Simulation summary

compound	space group	case	theory	remark	result
surface reaction Si2H6_ads → SiH3SiH2_ads + H_ads on Ir(111) with 7.8 × 10¹⁴ cm⁻² of preadsorbed Si	-	1.03 nm² surface supercell	r2SCAN+rVV10//rev-vdW-DF2	not checked against measurements	reaction energy relative to isolated adsorbed species, without coadsorbate interactions -1.41 eV
amorphous oxide with a metal composition of In:Ga:Zn = 4:1:1	-	O atom (bonded to 3 In; 3.38 Å from the defect) at interstitial H (charge -1; as H on metal; nearest metals In at 1.9 Å, In at 2.1 Å, In at 2.9 Å, In at 3.0 Å and Zn at 3.4 Å)	DFT (r2SCAN)	not checked against measurements; a learned potential made the glass; usually not the lowest form at this charge; without the cell's charged background, about 0.2 eV higher per unit of positive charge; with the core hole its sign may differ	initial-state O 1s core-level binding energy shift relative to the O average in the defect-free film -0.10 eV; initial-state ΔBE(O 1s) vs. the same atom without the defect 0.07 eV
amorphous oxide with a metal composition of In:Ga:Zn = 2:2:1	-	O atom (neighbours In at 2.08 Å (which has 5 O), In at 2.13 Å (5 O), In at 2.13 Å (6 O)), quenched sample no. 1, free of defects, convolved with a 1 eV broadening function, energies calibrated on the observed peak of ZnO	r2SCAN with a full core hole	such values missed their lab check; a learned potential made the glass	photon energy at which the O K-edge absorption cross section first reaches 0.25 Mb 531.06 eV; center of gravity of the O K-edge absorption from 528 to 548 eV 538.26 eV; O K-edge XAS peak position (1st of 2 peaks) 532.4 eV; O K-edge photoabsorption peak location (no. 2 of 2) 536.9 eV
α-quartz SiO2	P3221	As on Si's site next to a vacancy of O, net spin 0 μB at charge +1 and 1 μB at charge 0, in a metastable form at charge 0	DFT (r2SCAN)	one vibration describes it poorly; such barriers missed their lab check, and real ones can be far lower	hole capture barrier E_b (classical, CCD, initial charge state q = 0) 0.68 eV
amorphous Si3N4 with 4.3 NH2 and 4.3 NH per nm²	-	reaction [C4H10O3Si]H* + RuO4 → [C4H10O3Si]ORuO2(OH)* at a full inhibitor layer of butyltrihydroxysilane (bound by Si(nBu)(OH)3 + NH2* → SiC4H11O3* + NH3; 3.4 per nm²), 1.16 nm² cell	r2SCAN+rVV10	one patch of a glass that a learned potential made; the slab has a lower form	atoms-in-molecules (AIM) charge of the reacting C atom at the transition state -0.84 e; atoms-in-molecules (AIM) charge of the reacting H atom at the transition state 0.40 e
Pca2₁ HfO2 with Al on 6.25% and Nb on 6.25% of the cation sites	-	(001) film, in-plane biaxial strain 0%, a single quasi-random Hf28Al2Nb2O64 configuration	DFT (LDA)	not checked against measurements	cell parameter a 5.179 Å; lattice parameter b 4.941 Å; unit-cell edge c 4.976 Å
CSi	P63mc, #186	Si knock-on, polytype 4H, site: one of the inequivalent positions, coordination: 4 C, cell: 192 atoms at 0 K, recoil direction: [0 1 -1 0.21], angle to bonded-neighbor direction: 68°, impact parameter: 1.7 Å to Si lying 2.6 Å ahead, recoil energy: 24.8 eV, one run	r2SCAN molecular dynamics	-	instantaneous KE of the primary recoil (t = 38.89 fs) 0.75 eV; instantaneous KE of the primary recoil (t = 54.76 fs) 0.07 eV; instantaneous KE of the primary recoil (t = 84.01 fs) 0.02 eV; instantaneous KE of the primary recoil (t = 123 fs) 0.55 eV; instantaneous KE of the primary recoil (t = 184.73 fs) 0.03 eV; instantaneous KE of the primary recoil (t = 275.7 fs) 0.02 eV
SiCl4 adsorbate on the clean (111) surface of rhodium	-	coverage 1.01 per nm², reacted: split into SiCl3 (on Rh) and Cl (on Rh), 1 Si-Cl bond opened	r2SCAN+rVV10	this method missed its lab check; other products may be lower	adsorption energy with surface reaction, referenced to the gas-phase molecule (exothermic negative) -2.81 eV
wurtzite BeO	P63mc, #186	point defect V_O, charge-state-specific ground-state geometry	DFT (r2SCAN)	not checked against measurements	defect relaxation volume in charge state +2 at E_F = E_VBM 5.6 Å3; charge-state +2 relaxation volume, Fermi level pinned to the conduction band edge 21.4 Å3; strain derivative of the defect formation energy, dE_f/dε, for biaxial tension in the (001) plane, q = +2, E_F at the VBM -44 meV/%; rate of change of formation energy with axial tensile strain, stress applied along [100] only, charge +2, electron chemical potential at the valence band maximum -17 meV/%
OH-terminated amorphous TiO2 (4.1 OH nm⁻²)	-	tetrakis(dimethylamido)hafnium adsorbed on a full inhibitor layer of butylphosphonic acid (bound by BuPO3H2 + OH* → PC4H10O3* + H2O; 3.4 per nm²), 1.46 nm² surface unit cell	HSE06-D3(BJ)//r2SCAN+rVV10	not checked against measurements; one patch of a glass that a learned potential made	E_ads of the molecule (negative = bound) -1.05 eV
oxygen at a Σ5 (001) twist boundary in body-centered cubic molybdenum	-	interstitial impurity, 2.01 impurity atoms per nm²	DFT (r2SCAN)	-	closest O-Mo approach 2.14 Å; Bader partial charge on the O solute -1.25 e; additional expansion perpendicular to the boundary plane vs. the clean boundary 0.06 Å
amorphous InGaZnO4	-	O atom (neighbours Ga at 2.07 Å (which has 5 O), In at 2.09 Å (5 O), In at 2.13 Å (6 O), Zn at 2.27 Å (5 O)), defect-free, quenched sample 7, rearranged to a lower form, 1 eV broadening, energy scale calibrated to ZnO's measured peak	LAK with a full core hole on r2SCAN geometries	not checked against measurements; a learned potential made the glass	O K-edge absorption cross section at the 1st of 2 peaks 0.72 Mb; σ_abs at O K-edge peak 2 of 2 0.83 Mb
Hf(HCl)(NH2)Cl3/HfN(100) with mixed Hf/N termination	-	-	rev-vdW-DF2	this method missed its lab check; the program warned about an electronic state; some starts fell apart, so it may be short-lived	formation energy relative to Hf(s), HCl(g), NH3(g) and H2(g) -9.54 eV
gas-phase reaction Ga(tBu)3 + HF → Ga(tBu)2F + isobutane	-	-	transition-state theory on r2SCAN-D4//PBE0-D3(BJ)	not checked against measurements; the barrier from the reactants' complex may be much higher	log10 of the rate per molecule in s⁻¹ at a co-reactant partial pressure of 100 Pa and 200 °C 3.7; log10 of the rate per molecule in s⁻¹ at a co-reactant partial pressure of 100 Pa and 300 °C 3.5; log10 of the rate per molecule in s⁻¹ at a co-reactant partial pressure of 100 Pa and 400 °C 3.4
gallium zinc oxide (amorphous, 2 Ga per 1 Zn)	-	O vacancy holding one H (charge 0; as H on metal; the missing O was bonded to 3 Ga; nearest metals Ga at 1.6 Å, Ga at 1.9 Å, Ga at 2.1 Å, Ga at 3.6 Å and Ga at 3.6 Å)	LAK on r2SCAN geometries	not checked against measurements; a learned potential made the glass; this form is never the stable one in HSE06	overall ESR hyperfine broadening from In, Ga and H nuclei (standard deviation σ) 71.1 mT; standard deviation σ of the entire In, Ga and H hyperfine pattern in ESR after removing the nucleus with the largest contribution 45.2 mT; spin participation ratio (as a fraction of a cell of about 170 atoms) 0.048
amorphous oxide with a metal composition of In:Ga:Zn = 2:1:1	-	O atom (neighbours Zn at 1.96 Å (which has 5 O), Zn at 1.96 Å (4 O), In at 2.18 Å (6 O), In at 2.33 Å (5 O); 2.32 Å from the defect) at interstitial H (charge 0; as H on metal; nearest metals Zn at 1.7 Å, In at 2.1 Å, Zn at 2.6 Å, In at 2.8 Å and In at 3.0 Å)	HSE06 on r2SCAN geometries	a learned potential made the glass; the structure isn't a minimum in HSE06; this form is never the stable one in HSE06	s-channel spin population in the atom's projector augmented-wave sphere 0.005 electrons; p contribution to the atom's net spin in its projector augmented-wave (PAW) sphere 0.137 electrons
the gas-phase reaction Al(C2H5)2(hfac) → Al(C2H5)2 + hfac	-	hfac: hexafluoroacetylacetonate	PBE0-D3(BJ)	not checked against measurements	reaction enthalpy at 298 K 568.8 kJ/mol; Δ_rS(298 K, 1 bar) 233 J/(mol K)
gas-phase reaction MoOCl4 + SiF(OSiH3)3 → Mo(OSi(OSiH3)3)Cl4F	-	second reactant: a molecular model of a fluoride; surface modeled: silica	ωB97X-D3(BJ)	-	S(TS) − S(separated reactants) at 298 K and 1 bar on the singlet spin surface -210.8 J/(mol K); zero-point energy of the singlet transition state relative to the separated reactants 3.6 kJ/mol
BO(a) → B(a) + O(a) dissociation step on the Al-terminated (001) facet of θ-CuAl2	-	-	r2SCAN+rVV10//rev-vdW-DF2	the same calculation in rev-vdW-DF2 missed its lab check	barrier height from the adsorbed reactant to the transition state 0.55 eV
pristine tungsten (110) substrate	-	C atom (in C2H5O; bonded to 2 H, O and C) of reacted Si(OEt)4 (split into C6H15O3Si (on W) and C2H5O (on W)), surface concentration Γ = 0.88 nm⁻²	PBEsol ΔSCF on r2SCAN+rVV10 geometries	its lab check passed, but had no case like this; other products may be lower	BE(C 1s) relative to the Fermi edge with single-line experimental calibration 286.31 eV
hydroxylated rutile SnO2(110), with 4.7 terminal OH and 4.7 bridging OH per nm², after replacing 7.0 OH per nm² by Cl	-	removal of one surface atom as SnCl4(g), surface unit cell of 1.29 nm²	r2SCAN+rVV10	not checked against measurements; an upper bound; sensitive to the slab's thickness	ΔE_rem (minimum over sites found, any ligands supplied by the surface) 6.23 eV
missing O atom near the interface of amorphous Al2O3 with amorphous InGa3Zn2O8	-	a-InGa3Zn2O8 side, 4.0 Å from interface 1, local coordination 2 Ga + 1 In	hybrid DFT (HSE06)	one site in one model	net spin magnetic moment in charge state +2 0.00 μ_B; shortest interatomic distance across the vacant site, Ga-In, for charge state q = +2 3.66 Å
OH-terminated amorphous HfO2 (6.7 OH nm⁻²)	-	reaction [C5H7O2]* + Hf(MeCp)2Me(OMe) → Me* + [C5H7O2]Hf(MeCp)2(OMe)* (Hf(MeCp)2Me(OMe) = methoxo(methyl)bis(methylcyclopentadienyl)hafnium) at a full inhibitor layer of acetylacetone (enol) (bound by Hacac + OH* → C5H7O2* + H2O; 3.3 per nm²), less one molecule per cell,, 1.19 nm² surface unit cell	r2SCAN+rVV10	not checked against measurements; a product has no bond to the surface, and might desorb; one patch of a glass that a learned potential made	energy change of reaction from isolated reactants to adsorbed products 0.38 eV
gas-phase reaction AlH2(iPr-amd) → AlH2(CH3) + CH3CH(CH3)NCNCH(CH3)CH3	-	iPr-amd: N,N'-diisopropylacetamidinate	optB88-vdW//PBE0-D3(BJ)	not checked against measurements	reaction enthalpy at 298 K 252.3 kJ/mol
corundum (Al2O3)	-	H_i-F_O, charge 0, atom: O with 4 Al at 1.89 to 2.02 Å, 2.6 Å from the defect	HSE06 ΔSCF on r2SCAN geometries	such values missed their lab check	change in oxygen 1s binding energy from its perfect-crystal value 0.24 eV
gaseous WFCl	-	name: chlorofluorotungsten	ωB97X-D3(BJ)	a ground state's spin is unsure	q_Hirshfeld(W) 0.29 e; q_Hirshfeld(F) -0.18 e; q_Hirshfeld(Cl) -0.10 e; Hirshfeld spin population on the W atom 2.02; Hirshfeld spin population on the F atom -0.01; Hirshfeld spin population on the Cl atom -0.01
free-standing (100) slab of nonpolar orthorhombic (Pbcn) ZrO2 with 6 cation layers	-	indices for (a, b, c) = (5.0, 5.6, 5.2) Å, 1 H2O(ads) per 29 Å² on each side	r2SCAN+rVV10	not checked against measurements; the Pbcn crystal isn't quite a minimum	average metal–OH bond length of surface μ_1-OH 2.04 Å; mean QTAIM charge of surface OH with 1 nearest-neighbour cation -0.68 e; mean bond distance from surface OH to its 2 neighbouring cations 2.15 Å; average Bader charge of surface OH bonded to 2 cations -0.67 e
L21 AlPd2Zr	-	-	DFT-PBEsol	not checked against measurements; the lattice has imaginary phonons at 295 K in one or more functionals	S_F, summed over both spins 28.0 Å⁻²; ⟨v_F⟩ 4.62 ×10⁵ m/s; N(E_F) 0.672 states/(eV atom)
clean cobalt (0001) surface	-	reaction Cl* + SiMe3* → SiMe3Cl (ligand's removal by a reducing agent's fragment; following SiMe3Cl → SiMe3* + Cl*; the grafted Si is bonded to three Co of the surface), surface cell area 0.84 nm²	r2SCAN+rVV10	-	R(Si-Cl) in the transition-state geometry, new bond 2.41 Å; TS bond length r(Si–Co), shortest of 3 bonds broken in the reaction 3.70 Å; length of the longest of 3 scissile Si–Co bonds in the TS geometry 5.00 Å; TS bond length r(Cl–Co), shortest of 3 bonds broken in the reaction 2.37 Å; length of the longest of 3 scissile Cl–Co bonds in the TS geometry 2.46 Å; lower bound on the magnitude of the imaginary frequency at the transition state 142 1/cm
aqueous protolysis reaction [Fe(NH3)2(H2O)4]³⁺ ⇄ [Fe(NH3)2(OH)(H2O)3]²⁺ + H⁺	-	-	LC-ωPBE-D3(BJ)/SMD//B3LYP-D4 with no outer waters and a literature proton hydration energy	the same calculation in ωB97M-V/SMD missed its lab check; the method's mean absolute error on like measurements is 4.1 log units	pKa (25 °C) -4.4
wurtzite GaN doped with 8.33% Gd on the cation sites	-	(0001) film, 0% biaxial strain, Ga44Gd4N48 SQS cell, homogeneous polarization switching via the h-BN-like structure	DFT (LDA)	not checked against measurements	ferroelectric switching barrier 511.3 meV per formula unit; energy offset of the reversed-polarization state from the starting state, without dopant migration 0.4 meV per formula unit
clean (100) surface of TiN	-	reaction GaCl3 → GaCl2* + Cl*, A = 1.16 nm², P = 10 Pa	transition-state theory on rev-vdW-DF2//r2SCAN+rVV10	this method missed its lab check on sticking probabilities; a higher saddle may lie on the way; other bonds change too; the adsorbed molecule has a nearly broken bond; the product can fall back, so it assumes a further step that takes 1 s; the saddle may be that of another motion	log10 of net reaction events per site per second at 150 °C, disregarding competing reactions -0.2; log10 of net reaction events per site per second at 250 °C, disregarding competing reactions -0.2; log10 of net reaction events per site per second at 350 °C, disregarding competing reactions -0.2; log10 of net reaction events per site per second at 450 °C, disregarding competing reactions -0.2